Calculated properties

Calculations on Mo(C6H6)2 adsorbed on Mo(111) with RPBE//rev-vdW-DF2 (remark: the same calculation in rev-vdW-DF2 missed its lab check) yield an adsorption energy (negative if bound) of 0.27 eV and a formation energy (against Mo(s), CH4(g) and H2(g)) of 16.12 eV.
Calculations on the reaction [C2H6N]* + Ru(EtCp)2 → EtCp* + [C2H6N]Ru(EtCp) (Ru(EtCp)2 = bis(ethylcyclopentadienyl)ruthenium) at a full inhibitor layer of bis(dimethylamino)dimethylsilane (bound by SiMe2(NMe2)2 → SiC4H12N* + C2H6N*; 1.1 per nm²), less one molecule per cell, on TiN(100) (clean surface) (10 Pa gas pressure, 1.78 nm² cell) with transition-state theory on optB88-vdW//r2SCAN+rVV10 (remark: not checked against measurements; from a constrained structure, not a true saddle; the separated products may be too high; with estimated vibrations) yield a log10 of the net rate per site in s⁻¹, ignoring competing reactions (150 °C) of -22.9, a log10 of the net rate per site in s⁻¹, ignoring competing reactions (250 °C) of -17.9 and a log10 of the net rate per site in s⁻¹, ignoring competing reactions (350 °C) of -14.5.
With DD-r2SCAN, we obtain for a Re interstitial defect in c-Si (most stable configuration of each charge state) a relaxation volume (charge +1, Fermi level at the valence band top) of 1.9 Å³, a relaxation volume (charge +1, Fermi level at the conduction band bottom) of -0.8 Å³, a slope of the formation energy with tensile biaxial strain in the (001) plane (charge +1, Fermi level at the valence band top) of -15 meV/% and a slope of the formation energy with tensile strain under uniaxial stress along [110] (charge +1, Fermi level at the valence band top) of -7 meV/%.
With HSE06 on r2SCAN+rVV10 geometries, we obtain for BiAlO₃ in the hexagonal 4H structure (cell relaxed at zero pressure) (remark: not checked against measurements; the 4H hexagonal cell's phonons weren't tested) an energy relative to the perovskite phase of 47.4 meV per formula unit.
Calculations on a C atom (bonded to O and W; C-O 1.15 Å, C-W 2.01 Å; one of 2 alike) of intact adsorbed W(CO)6 on clean C54-TiSi₂(001) slab (adsorption density 0.64 nm⁻²) with RPBE ΔSCF on r2SCAN+rVV10 geometries (remark: its lab check passed, but had no case like this; the thin slab distorts; the surface is metastable, as it has a lower form; at best metastable, as a reacted form is lower) yield a core-level C 1s binding energy (from the Fermi level, calibrated to one measured line) of 285.71 eV.
Calculations on V_O near the a-SiO₂/a-InGaZnO₄ interface, model 2 (within a-InGaZnO₄, 4.2 Å beyond interface 1, first shell of 3 Ga) with HSE06 (remark: one site in one model; includes a wider rearrangement of the stack; not converged with the cell's size; a lower structure may be missing; this method missed its lab check) yield an effective correlation energy U (charge +1) of -1.15 eV.
Calculations on the gas-phase reaction HfI4 + Si(O)(OSiH3)2 → Hf(OSiI(OSiH3)2)I3 (second reactant: a molecular model of a silanone, which is an Si=O; surface modeled: silica) with ωB97X-D3(BJ) yield a Hf-I distance (reacting bond in the first reactant) of 2.64 Å, a Hf-I Mayer bond order (reacting bond in the first reactant) of 1.26 and a Hirshfeld charge on the Hf in the first reactant of 0.39 e.
With r2SCAN on r2SCAN+rVV10 geometries, we obtain for intact adsorbed ZrCl4 on OH-terminated α-cristobalite SiO₂(101) bearing 4.9 single Si–OH groups per square nanometer (adsorption density 0.61 nm⁻²) a shift of the vacuum level by the adsorbate (relative to the adsorbate-free surface) of 0.70 eV.
With transition-state theory on rev-vdW-DF2//r2SCAN+rVV10, we obtain for the reaction Mo(CO)6 → Mo(CO)5* + CO at a full inhibitor layer of isopropanol (bound by iPrOH + OH* → C3H7O* + H2O; 3.6 per nm²) on a-Al₂O₃ (7.2 OH/nm²) (10 Pa gas pressure, 1.11 nm² cell) (remark: not checked against measurements; a surface atom is drawn up, over an unknown barrier; from a constrained structure, not a true saddle; one patch of a glass that a learned potential made; the slab has a lower form; with estimated vibrations) a log10 of the rate constant of the reaction from the adsorbed state in s⁻¹ (250 °C) of -30.4.
Calculations on the reaction N-H* + HfCp(NMe2)3 → N-Hf(C5H5)(NMe2)2* + HNMe2 (HfCp(NMe2)3 = (cyclopentadienyl)tris(dimethylamido)hafnium) on amorphous Si3N4 with 4.3 F and 4.3 NH per nm² (1.16 nm² cell) with r2SCAN+rVV10 (remark: not checked against measurements; its edge-sharing tetrahedra may be unusually reactive; one patch of a glass that a learned potential made; the slab has a lower form) yield a reaction energy (from the separated reactants to the separated products, with the surface annealed) of -0.90 eV.
With HSE06 on r2SCAN+rVV10 geometries, we obtain for layered perovskite Sr₂TiO₄ (Ruddlesden-Popper type) with Pb occupying 2 of the Sr sites in every 4 formula units (minimum-energy configuration among those examined, no residual stress, sp. gr. P1̄) (remark: not checked against measurements) a theoretical band gap of 2.60 eV.
With HSE06, we obtain for a S-on-O substitution in argutite (GeO₂) (remark: the host's gap may be too narrow) a transition level above valence band (+2/+1) of 1.01 eV, a transition level below conduction band (+2/+1) of 2.80 eV, a transition level above valence band (+1/0) of 1.30 eV and a transition level below conduction band (+1/0) of 2.50 eV.
With r2SCAN+rVV10, we obtain for wurtzite AlN with Ca on 8.33% of the cation sites and Hf on 8.33% of the cation sites ((0001) film at 0% biaxial strain, one quasi-random Al40Ca4Hf4N48 cell) (remark: this method missed its lab check) an electromechanical coupling kt² of 9.6 %.
With B2GP-PLYP-D3(BJ)//ωB97X-D3(BJ), we obtain for the gas-phase dissociation Ge(SH)4 → Ge(SH)3 + SH (remark: not checked against measurements) a bond dissociation energy at 0 K of 3.07 eV.
Calculations on wurtzite AlN with Mg on 16.7% of the cation sites and Zr on 16.7% of the cation sites ((0001) film at 0% biaxial strain, one quasi-random Al32Mg8Zr8N48 cell, single domain) with r2SCAN+rVV10 (remark: not checked against measurements) yield a piezoelectric constant e33 of 2.37 C/m², a piezoelectric constant e31 of -0.70 C/m², a piezoelectric constant e15 of -0.31 C/m² and a piezoelectric constant e31,f of a clamped film of -1.93 C/m².
Calculations on a substitutional P dopant in fcc Rh with GGA-PBEsol (remark: this method missed its lab check) yield a change in formation energy at a hydrostatic volume change of -1.5% of -51 meV, a change in formation energy at a hydrostatic volume change of +1.5% of 45 meV, a change in formation energy at -2% biaxial strain in the (111) plane of -146 meV, a change in formation energy at +2% biaxial strain in the (111) plane of 37 meV, a change in formation energy at -1% strain under uniaxial stress along [100] of -22 meV and a change in formation energy at +1% strain under uniaxial stress along [100] of 3 meV.
Calculations on the gas-phase reaction Al(CH3)2Br → Al(CH3)2 + Br with rev-vdW-DF2//PBE0-D3(BJ) (remark: not checked against measurements) yield a reaction enthalpy at 298 K of 425.9 kJ/mol.
Calculations on a free-standing (111) slab of polar orthorhombic (Pca21) ZrO₂ with 5 cation layers (polar axis along c, under +1.5% biaxial strain, 1 OH⁻ adsorbed on the positive surface and 1 H⁺ on the negative surface per 47 Å² cell) with r2SCAN+rVV10 (remark: not checked against measurements) yield a mean bond length in cation layer 1 (counted from the polarization's positive face) of 2.148 Å, a mean bond length in cation layer 2 (counted from the polarization's positive face) of 2.154 Å, a mean bond length in cation layer 3 (counted from the polarization's positive face) of 2.157 Å, a mean bond length in cation layer 4 (counted from the polarization's positive face) of 2.155 Å and a mean bond length in cation layer 5 (counted from the polarization's positive face) of 2.131 Å.
Calculations on an O vacancy (charge +1; the missing O was bonded to 1 Ga and 3 Zn; nearest metals Ga at 1.7 Å, Zn at 1.7 Å, Zn at 2.2 Å, Zn at 2.6 Å and Zn at 2.9 Å) in amorphous multicomponent oxide with In, Ga and Zn cations in a mole ratio of 1:1:4 with HSE06 (remark: not checked against measurements; a learned potential made the glass) yield an energy relative to the mean of the two neighbouring charge states (positive if this form is never stable) of 0.98 eV.
Calculations on the reaction Ta-O + NH3 → Ta-NH2 + H-O of one molecule with one Ta-O bond in a-Ta₂O₅ (one typical bond, r = 2.13 Å, θ(Ta–O–Ta) = 98°/147° to it, nearest neighbors of attacked Ta: 6 O, of leaving O: 3 Ta) with r2SCAN+rVV10 (remark: a learned potential made the glass; other bonds change too; the attacked bond doesn't fully break) yield a zero-point correction to the reaction energy (from the free gas and the empty glass) of 0.13 eV.
Calculations on the reaction SnH3* + H* → SnH2* + H2(g) (elimination from an adsorbed fragment; the group's H leaves with the other site's H) at the two atoms of one dimer (Ge-SnH3 and Ge-H) on otherwise H-terminated Si(001)-(2×1) (lateral cell size 2.36 nm²) with r2SCAN+rVV10 (remark: not checked against measurements; the path's product lies well above the lowest) yield a reaction energy (to the separated products) of 1.77 eV, a reaction energy (to the adsorbed products, before desorption) of 1.67 eV and a desorption energy of the gaseous product of 0.10 eV.
With PBE0-D3(BJ), we obtain for the gas-phase reaction SeH(NHMe) → Se + MeNH2 (remark: not checked against measurements; the products need a change of spin) an activation enthalpy at 298 K (one step) of 141.6 kJ/mol and an activation entropy at 298 K and 1 bar (one step) of -2 J/(mol K).
Calculations on the band of the bend of SiH bonded to Ge and two Si (2 modes per cell) at the reacting site after the step SiH2Cl2(g) → SiHCl2* + H* (at the two atoms of one dimer (bare Si and bare Si)) on clean Si0.75Ge0.25(001)-2×1 (A_cell = 2.4 nm²) with GGA-PBEsol (remark: the product may have lower forms) yield a harmonic wavenumber (intensity-weighted mean) of 578 cm-1.
Calculations on H on O's site in rhombohedral YOF (R-3m) with r²SCAN yield a distance from the H atom to its nearest neighbour, Y (charge -1) of 2.25 Å and a displacement of the H atom from the lattice site (charge -1) of 1.89 Å.
With PBEsol on r2SCAN+rVV10 geometries, we obtain for K_Ba at the 180° domain wall parallel to (100) in the tetragonal phase of BaTiO₃ (under SrTiO₃ epitaxial constraint on a and b, charge state -1, defect at (0, 0, 0) in paraelectric-cell coordinates, wall area per defect 65 Å², wall advancing as a flat plane) (remark: not checked against measurements) a barrier for the same area of wall without the defect of 0.307 eV.
With transition-state theory with Eckart tunneling on PBE0-D3(BJ)//ωB97X-D3(BJ), we obtain for the addition WO₂Cl₂(g) + HCHO(g) → W(HCOO)(OH)Cl₂(g) (remark: not checked against measurements; needs a change of spin, so may be far slower; may be far slower at low pressure; a path in another spin may be far faster; strong spin-orbit coupling is left out) a log10 of the rate constant in cm³ molecule⁻¹ s⁻¹ (100 °C, singlet path, high-pressure limit) of -40.7, a log10 of the rate constant in cm³ molecule⁻¹ s⁻¹ (200 °C, singlet path, high-pressure limit) of -35.8, a log10 of the rate constant in cm³ molecule⁻¹ s⁻¹ (300 °C, singlet path, high-pressure limit) of -32.3 and a log10 of the rate constant in cm³ molecule⁻¹ s⁻¹ (400 °C, singlet path, high-pressure limit) of -29.8.
With HSE06 on r2SCAN geometries, we obtain for an In atom (bonded to 5 O; 2.12 Å from the defect) at an O vacancy (charge +2; the missing O was bonded to 1 In and 3 Zn; nearest metals In at 2.1 Å, Zn at 2.3 Å, Zn at 2.5 Å, Zn at 2.8 Å and Ga at 3.4 Å) in amorphous multicomponent oxide with In, Ga and Zn cations in a mole ratio of 1:1:2 (remark: such values missed their lab check, which had only other elements; a learned potential made the glass) a quadrupole coupling C_Q of ¹¹⁵In of 301 MHz.
Calculations on an O atom (bonded to 2 Ga and 1 Zn; 3.98 Å from the defect) at interstitial H (charge -1; as H on metal; nearest metals Ga at 1.6 Å, Zn at 2.4 Å, Ga at 3.3 Å, Zn at 3.4 Å and Zn at 3.5 Å) in low-density a-InGaZnO₄ model with ρ = 4.75 g·cm⁻³ with HSE06 on r2SCAN geometries (remark: such values missed their lab check; a learned potential made the glass; usually not the lowest form at this charge) yield a quadrupole coupling C_Q of ¹⁷O of 5.14 MHz.
With ωB97X-D3(BJ), we obtain for gaseous IrBr3 (name: iridium tribromide) a Ir-Br distance (center to ligand) of 2.313 Å, a smallest Br-Ir-Br angle of 104 degrees and a largest Br-Ir-Br angle of 153 degrees.
Calculations on pseudomorphic Pd on bare TiN(111), ending in Ti (3 monolayers) with r2SCAN+rVV10 (remark: the slab's magnetism may be an artefact) yield a work function of 5.14 eV, a shortest distance from the first layer to substrate Ti of 2.66 Å, a Bader charge per atom of the first layer of -0.60 e, a magnitude of the top layer's Hirshfeld spin moment per atom of 0.31 μB and a top layer's d-band centre relative to the Fermi level of -1.54 eV.
With r²SCAN, we obtain for H grain-boundary diffusion in the (101̄1)[12̄10] symmetric tilt GB of HCP Ru (remark: this method missed its lab check) an energy of the substitutional H above the most stable state of H there of 1.56 eV and an energy of the interstitial H above the most stable state of H there of 0.00 eV.
With RPBE ΔSCF on r2SCAN+rVV10 geometries, we obtain for a Mo atom (in F5Mo; bonded to 5 F, and to Al of the surface) of the adsorbed product of the step MoF6 → MoF5* + F* on bare (111)-oriented aluminum surface (adsorption density 0.91 nm⁻²) (remark: its lab check passed, but had no case like this; its calibration, in a metal, may not carry over; the product may have lower forms; about the mean of a spin-split line; less sure for a transition metal in a compound) a core-level Mo 3d5/2 binding energy (from the Fermi level, calibrated to one measured line) of 228.89 eV.